1. isolated system of one neutral xenon atom and one neutral platinum atom, lowest electronic state identified: scalar-relativistic r²SCAN ε$_{HOMO}$(R = 0.9 Å) -2.16 eV, ε$_{HOMO}$(R = 1 Å) -2.77 eV, ε$_{HOMO}$(R = 1.1 Å) -4.43 eV, ε$_{HOMO}$(R = 1.2 Å) -6.14 eV, ε$_{HOMO}$(R = 1.3 Å) -6.28 eV, ε$_{HOMO}$(R = 1.4 Å) -6.04 eV
2. gaseous AlH3⁻, doublet, anion of: aluminium trihydride: ωB97X-D3(BJ) harmonic frequency 1 of 6 (lowest to highest) 633 cm^-1, harmonic frequency 2 of 6 (lowest to highest) 765 cm^-1, harmonic frequency 3 of 6 (lowest to highest) 765 cm^-1, harmonic frequency 4 of 6 (lowest to highest) 1694 cm^-1, harmonic frequency 5 of 6 (lowest to highest) 1694 cm^-1, harmonic frequency 6 of 6 (lowest to highest) 1713 cm^-1
3. substitutional N on the O site in amorphous In-Zn-O (In:Zn = 1:2), O site, pre-defect bonds 1.95/1.98 Å to Zn and 2.17/2.28 Å to In, E$_F$ = E$_C$, vs. ½N$_2$ and ½O$_2$: HSE06 (remark: a learned potential made the glass; not checked against measurements, and a related check on crystals missed; one site in one model) E$_{form}$, charge state +1 5.37 eV, E$_{form}$, charge state -1 4.64 eV
4. the gas-phase reaction Si(NMe2)3(OiPr) → Si(NMe2)3(OH) + propene: PBE0-D3(BJ) (remark: not checked against measurements) one-step activation enthalpy at 298 K 251.9 kJ mol⁻¹, Δ‡S (one step, 298 K, 1 bar) 8 J/(mol K)
5. amorphous ternary oxide containing indium and zinc in a mole ratio of 1 to 3, O atom (bonded to 2 In and 2 Zn; 3.92 Å from the defect) at an O vacancy holding one H (charge -1; as H on metal; the missing O was bonded to 1 In and 3 Zn; nearest metals Zn at 1.5 Å, Zn at 2.0 Å, Zn at 2.1 Å, In at 2.1 Å and In at 3.5 Å): r2SCAN (remark: not checked against measurements; a learned potential made the glass; it may ionize in a larger cell; metals trap two of the electrons, and in HSE06 such forms are almost never as stable as charge +1; without the cell's charged background, about 0.2 eV higher per unit of positive charge; with the core hole its sign may differ) initial-state chemical shift of the O 1s binding energy from its mean in the defect-free film 0.14 eV, initial-state O 1s core-level shift (CLS) from the same atom's binding energy in the pristine structure -0.26 eV
6. am-In$_2$O$_3$, In atom (bonded to 5 O at 2.04 to 2.22 Å), sample 2, generated by quenching, no defect introduced: r2SCAN (remark: such values missed their lab check, which had only other elements; a learned potential made the glass) ¹¹⁵In quadrupole coupling C_Q (eQV_zz/h) -187 MHz, electric field gradient asymmetry parameter 0.79
7. hydroxylated (101) face of α-cristobalite SiO$_2$ with 4.9 OH nm⁻² present as single silanols, band of the symmetric C-H stretch of CH3 bonded to N (2 modes per cell) at the reacting site after the step O-H* + SiMe2(NMe2)2 → O-SiMe2(NMe2)* + HNMe2, A$_{cell}$ = 1.6 nm²: PBEsol (remark: not checked against measurements; the product may have lower forms) integrated IR absorption intensity per cell, polarised along the surface normal 31 km/mol
8. gaseous PH(NMe2), name: (dimethylamido)hydridophosphorus: CCSD(T)//ωB97X-D3(BJ) (remark: not checked against measurements) vertical ionization energy 6.73 eV, adiabatic ionization energy 6.62 eV, EA_v 0.15 eV, adiabatic electron affinity 0.77 eV, vertical detachment energy (VDE) of the anion 1.18 eV
9. hydrogen-passivated silicon (111) surface, reaction GeH4(g) + H* → GeH3* + H2(g) (exchange with a surface group; the molecule's Ge atom gives one of its own H atoms to the leaving group, and takes the surface's) at a surface Si atom, lateral cell area of 1.15 nm²: rev-vdW-DF2//r²SCAN+rVV10 (remark: not checked against measurements; the saddle covers only part of the step) activation barrier from the adsorbed state 1.93 eV, apparent activation energy (TS relative to the separated reactants) 1.79 eV, reverse barrier from the adsorbed products 2.19 eV, overall kinetic barrier for reaction and desorption (largest cumulative climb between any state and a later one) 1.93 eV
10. non-crystalline In–Ga–Zn oxide with [In]:[Ga]:[Zn] = 1:2:1, O atom (bonded to 1 In and 2 Ga; 3.59 Å from the defect) at an O vacancy holding one H (charge +1; as H on metal; the missing O was bonded to 1 Ga and 3 Zn; nearest metals Zn at 1.7 Å, Zn at 1.9 Å, Zn at 2.1 Å, Ga at 2.7 Å and In at 3.5 Å): r2SCAN (remark: such values missed their lab check; a learned potential made the glass) C_Q (e²qQ/h) of ¹⁷O 5.21 MHz, electric field gradient asymmetry parameter 0.45
11. clean (001) surface of silicon with 2×1 periodicity, reaction GeH4(g) → GeH3* + H* (dissociative adsorption; GeH3 goes to the Ga atom and H to the Si atom) at the two atoms of one dimer (bare Si and bare Ga), lateral cell area of 2.36 nm²: r²SCAN+rVV10 (remark: not checked against measurements) energy of adsorption before reaction, with negative values for bound states -0.40 eV, reaction energy from separated reactants to product -1.62 eV
12. Al/Sc-terminated Al$_3$Sc(111) with one outermost Al atom replaced by H, H sits at the side of the vacancy, whose formation is included: RPBE on rescaled rev-vdW-DF2 geometries (remark: the same calculation in rev-vdW-DF2 missed its lab check on pure metals; metastable, as the impurity lies lower away from the site) substitution energy (H taken from gaseous ½ H2, Al returned to solid Al) 0.79 eV, seg. energy (ref. like site at depth 4.9 Å, negative favors this site) -0.85 eV